Computed values

atomic I adsorbed on Ru(0001) precovered with 1.3 hfac per nm², 1.59 nm² cell, hfac: hexafluoroacetylacetonate by optB88-vdW//rev-vdW-DF2 (remark: the same calculation in rev-vdW-DF2 missed its lab check on clean surfaces; the clean surface's cell may differ in width) => change in adsorption energy from the clean surface (positive if weaker) -0.05 eV